the gas-phase reaction Al(C2H5)2(CH3) → Al(C2H5)(CH3) + C2H5 was studied in a collision-limit estimate on CCSD(T)//PBE0-D3(BJ) with Lindemann falloff (remark: not checked against measurements), where its log10 of the upper limit to the rate constant in s⁻¹ at 300 °C in 100 Pa of N₂ equals -9.6.
Al(C₂H₅)Cl₂* dissociation into AlCl₂* and C₂H₅* on the Al/Sc-terminated Al₃Sc(111) surface was studied in optB88-vdW//rev-vdW-DF2 (remark: the same calculation in rev-vdW-DF2 missed its lab check), where its activation energy (Ea) relative to the adsorbed reactant state equals 0.87 eV and its Ea,app (from the gas-phase reactant) equals -0.99 eV.
Within r²SCAN+rVV10 + harmonic transition-state theory on rescaled rev-vdW-DF2 geometries and vibrations, H ingress at the Si-terminated (111) face of CoSi₂ (the most weakly bound atom of an adsorbed layer of 10.1 H atoms/nm² (5 per cell), with the others left on the surface, from its most stable site on the surface to that up to 2.58 Å deep, no tunneling) (remark: not checked against measurements; the thin clean slab is slightly more stable with its upper planes slid; rough, as the saddle is mainly a motion of other atoms; the saddle leads to a state with another adatom moved) is found to have a rate constant at 200 °C expressed as log₁₀(k/s⁻¹) of -7.0, a rate constant at 300 °C expressed as log₁₀(k/s⁻¹) of -3.5 and a rate constant at 400 °C expressed as log₁₀(k/s⁻¹) of -1.0.
Within r²SCAN, the Ti-N pair (Ti on Cu's site and interstitial N) in Cu (space group Fm-3m) (108-site supercell, 4.09 Å apart, sharing 1 host neighbour, N beside 6 Cu) is found to have a d_min(N-Cu) of 1.90 Å.
Within rev-vdW-DF2, CH3CH2CH2CH3 adsorbed on Si-terminated ZrSi2(021) (axes c < a < b) (remark: this method missed its lab check on binding energies) is found to have a G_ads (harmonic), 10 Pa, 200 °C of 0.75 eV, a G_ads (harmonic), 10 Pa, 300 °C of 0.97 eV and a G_ads (harmonic), 10 Pa, 400 °C of 1.18 eV.
Co migration by the vacancy mechanism in ZrN (space group Fm-3m) (on N's site, paired with a vacancy of N, rich limits set by the pure elements or spontaneous vacancies, ignoring other compounds) was studied in RPBE on r²SCAN geometries (remark: the same calculation in r2SCAN missed its lab check; diffusion in real samples may be far faster), where its activation energy for diffusion including vacancy formation in the zirconium-rich limit equals 2.67 eV and its activation energy for diffusion including vacancy formation in the nitrogen-rich limit equals 4.64 eV.
Within harmonic transition-state theory on RPBE//rev-vdW-DF2, the reaction Co(CH3NC(CH3)NCH2)(Me-amd)* → Co(Me-amd)* + CH3NC(CH3)NCH2* on Al/Co-terminated CoAl(110) (Me-amd: N,N'-dimethylacetamidinate) (remark: only an estimate, as no saddle converged) is found to have a 200 °C forward rate constant, log10(k/s⁻¹) of 5.3, a 300 °C forward rate constant, log10(k/s⁻¹) of 6.4, a 400 °C forward rate constant, log10(k/s⁻¹) of 7.1 and a log10 of the reverse rate constant in s⁻¹ at 300 °C, per site at unit coverages of 7.7.
Within HSE06, a defect pair of H at an interstitial site and an O-site vacancy in ZrHfO₄ (space group Pc, no. 7) (polar orthorhombic phase, Hf and Zr in alternate (001) planes, charge -2, spin 1/2, on the O site with 1 Hf and 2 Zr at a mean 2.11 Å, about C1 symmetry, nucleus: H with 2 Zr at 1.99 to 2.10 Å and 1 Hf at 2.02 Å, part of the defect, 1.99 Å from the atom with the most spin) is found to have a ¹H HFC Axx (principal value of smallest magnitude) of -6.42 MHz, an intermediate-magnitude principal value of the ¹H hyperfine tensor of -28.9 MHz and a ¹H principal hyperfine coupling constant (largest in magnitude) of -36.0 MHz.
Within r²SCAN+rVV10, the band of the O-H stretch of OH bonded to Hf (one mode per cell) at the reacting site before the step O-H* + HfCl4 → O-HfCl3* + HCl on hydroxylated monoclinic HfO₂(1̄11) slab carrying 2.3 bridging and 2.3 terminal OH groups per square nanometer (computational cell 1.3 nm² in area) is found to have a mean bond distance of the stretching bonds of 0.961 Å and a bond-projected interatomic force constant in Cartesian coordinates of 49.7 eV/Å².
Within scalar-relativistic PBE0, the nickel–lead neutral-atom pair in isolation (unrestricted formalism, lowest electronic state obtained) (remark: unlike r2SCAN's) is found to have a difference between the numbers of majority- and minority-spin electrons at 2.2 Å of 2.
S on O's site in monoclinic ZrO2 (space group P21/c) (on the 4e site with 3 Zr + 1 O neighbours at a mean 2.21 Å) was studied in HSE06 (remark: a charge may not be stable; the host's gap may be too narrow), where its trap level Et − Ev (0/-2) equals 5.25 eV and its trap depth Ec − Et (0/-2) equals 0.01 eV.
Within PBEsol, w-GaN:Sc with Sc at 33.3% of cation sites, filling adjacent (0001) cation layers successively (relaxed lattice, Ga₃₂Sc₁₆N₄₈ simulation cell) (remark: not checked against measurements) is found to have a √(C33^D/ρ) of 7.45 km/s.
Within PBE0-D3(BJ)//ωB97X-D3(BJ), the Mo(O)H⁻ + H dissociation channel of electron attachment to an isolated Mo(O)H₂ molecule (remark: not checked against measurements; a ground state's spin is unsure) is found to have a thermodynamic threshold energy at 0 K of 1.63 eV.
Within r²SCAN, the metal atom (of those within 4 Å) whose 1s level changes most at interstitial H (charge +1) in amorphous indium gallium zinc oxide with an atomic ratio of In:Ga:Zn = 1:3:2 (remark: such values missed their lab check; a learned potential made the glass) is found to have an average absolute value of e²qQ/h (C_Q) for ⁶⁷Zn at 10 such sites occupied by zinc of 32.1 MHz, a 10-site minimum of the magnitude of C_Q = eQV_zz/h for Zn-67 where the atom in question is Zn of 18.3 MHz, a greatest magnitude of C_Q = e²qQ/h for ⁶⁷Zn among 10 sites where the species is Zn of 51.7 MHz, a 1σ variation over 10 Zn sites in the unsigned ⁶⁷Zn NMR quadrupolar coupling C_Q of 11.2 MHz, a site-averaged magnitude of the ⁷¹Ga NMR quadrupolar coupling C_Q (8 such Ga sites) of 17.7 MHz and a lowest absolute value of e²qQ/h (C_Q) for ⁷¹Ga among 8 such sites occupied by gallium of 5.6 MHz.
InGaZnO₄ in the R3m structure with 25% Al occupancy of the Ga positions (dopant density 3.1×10²¹ cm⁻³) (gallium and zinc occupying different crystal layers, neutral dopant superlattice, r2SCAN cell parameters of the undoped host, SOC excluded) was studied in LAK on r²SCAN geometries (remark: not checked against measurements), where its root-mean-square matrix element for electron scattering by dopants, multiplied by the cell volume, at wavevector transfer 1.12 Å⁻¹ and 2.69 eV from the band edge equals 23 eV Å³.
a polar o-phase (Pca21) ZrO₂ (001) film with 6 layers of metal ions and vacuum on both sides (polar axis along c, 1×2 supercell (53 Å²) with 2 OH⁻ adsorbed on the positive surface and 2 H⁺ on the negative, 1 Si substituting for Zr in the positive surface's outermost cation layer) was studied in one-shot HSE06 on r²SCAN+rVV10 orbitals and geometries (remark: not checked against measurements), where its silicon doping energy ΔE for film + SiO2 (α-cristobalite) → doped film + ZrO₂ (monoclinic) equals 0.337 eV per Si.
Within r²SCAN-D4/SMD//B3LYP-D4, the aqueous reaction H2O + GeHF2(SiH3) → H2 + GeF2(OH)(SiH3) (undissociated molecules at 1 mol/L in pure water, no explicit solvent) (remark: checked against only a few measurements) is found to have a G(products) − G(reactants) at 25 °C of -31.9 kJ/mol.
Within PBEsol, an individual Co atom on an uncovered RuO₂(110) substrate (unreacted on the surface) (remark: the same calculation in r2SCAN+rVV10 missed its lab check; the slab's magnetism may be an artefact) is found to have an Eb = E_slab + E_atom − E_slab+atom of 4.03 eV.
W substituting for Al in Al₇ScN₈ (space group Cm, no. 8) (chemically ordered alloy, 2a site, 4 N neighbors, mean bond length 1.91 Å) was studied in HSE06, where its PL band width W(300 K) for electron capture by the +2 state equals 0.62 eV.
Within r²SCAN ΔSCF, a Zn atom (neighbours O at 1.94, 2.04, 2.07, 2.11 and 2.24 Å; nearest metal Zn at 2.78 Å) in amorphous indium gallium zinc oxide with an atomic ratio of In:Ga:Zn = 2:1:2 (pristine, quenched model 3) (remark: not checked against measurements; a learned potential made the glass) is found to have a Zn 2p core-level binding energy shift relative to the Zn average in the defect-free film of -0.09 eV.
Within r²SCAN-D4/SMD//B3LYP-D4, the aqueous cleavage of the Si-N bond of Si(SiH3)(NH2)2-NHSiH3 (a cluster model of silicon-rich nitride) by HF (3 further explicit waters, etchant at 1 mol/L, associative path) (remark: this method missed its lab check; the change with temperature is unreliable; probably overstates the barrier, as another protonated group would leave first; ωB97M-V's Si-N barriers are far below those from measured etch rates) is found to have a lg(k/s⁻¹) per bond from Eyring theory at 80 °C and c(etchant) = 1 mol/L of 3.0.
Within PBE0-D4//rev-vdW-DF2, the sublimation Sn(Me)3(OH)(s) → Sn(Me)3(OH)(g) (chain structure, space group P21, an ordered model of a disordered crystal) (remark: the same calculation in rev-vdW-DF2 missed its lab check on differences between like compounds) is found to have an E_sub (no ZPE or thermal corrections) of 92.6 kJ/mol, an enthalpy of sublimation at 298 K of 84.7 kJ/mol and a D4 term of the sublimation energy excluding zero-point and thermal effects of 61.2 kJ/mol.
Ni on Ti's site in rutile TiO2 (space group P42/mnm) was studied in r²SCAN with HSE06 band edges (remark: less sure for a partly filled d or f shell; the host's gap is unsure; this method missed its lab check), where its acceptor ionization energy (0/-1) equals 1.01 eV, its trap depth Ec − Et (0/-1) equals 2.37 eV, its trap level Et − Ev (-1/-2) equals 1.26 eV and its trap depth Ec − Et (-1/-2) equals 2.11 eV.
Within RPBE//r²SCAN+rVV10, the reaction Al* + 3 F* + 2 SiH4(g) → Al vacancy + AlH2F(g) + 2 SiH3F(g) at a top Al atom (originally bonded to 2 O and 2 F) on amorphous Al2O3 with 7.2 F per nm² (1.11 nm² cell) (remark: r2SCAN+rVV10 missed its lab check on which materials etch; one patch of a glass that a learned potential made; the surface is metastable, as it has a lower form) is found to have a ΔE_overall per atom removed of 2.89 eV.